Simulation summary

| Compound | Symmetry | System | Functional | Result |
|---|---|---|---|---|
| trigonal La3In2Ga | P-3m1 | +1.6% equibiaxial strain in (11-20), other strain components zero | GGA-PBEsol | calculated band gap 0.0 eV |
| trigonal LaGaN2 | P3121 | [0001] axis strained uniaxially by -3.6% | DD-r²SCANH | calculated smallest direct gap 4.226 eV |
| trigonal Co7Al2 | P-3m1 | - | GGA-PBEsol | magnetic moment 1.1 μB/atom |
| monoclinic Ga2Al4N3As3 | Cm | - | mBEEF | density of states within about 0.4 eV of the Fermi level 0.066 states/eV per atom |
| triclinic C16H10ZnN4O2 | P-1 | 1 GPa | rVV10 | hole mass (harmonic mean over directions) 2.249 m_e |
| monoclinic Ge8Cd2SeS5Te4 | Cm | - | MACE-MPA-0 (machine-learned potential) | formation energy -0.2 eV/atom |
| hexagonal Zr3Ir2RhAl3 | P-62m | - | r²SCAN | lattice constant a 7.179 Å; lattice constant c 3.478 Å; density 9.007 g/cm³; mean distance to the nearest neighbour 2.656 Å |
| SnMgSe2 | Pmc21 | - | HSE | formation energy -0.8 eV/atom |
| Ta5NbS8 | Pm | at 4.5 GPa | GGA-PBEsol | density of states within about 0.4 eV of the Fermi level 0.354 states/eV per atom |
| rhombohedral Zr8SiC3 | R-3m | 4 GPa | r²SCAN | volume 18 Å³/atom |
| Zn2CdTe3 | Cmc21 | - | GGA-PBEsol | transverse speed of sound in a polycrystal 1.841 km/s; elastic Debye temperature 197.8 K |
| tetragonal Cd4SnSe5 | I4/mmm | - | r²SCAN | density 6.705 g/cm³; mean distance to the nearest neighbour 2.833 Å; lattice constant a 4.077 Å; lattice constant c 28.70 Å; mean distance from the Se site to its 6 nearest neighbours 2.879 Å |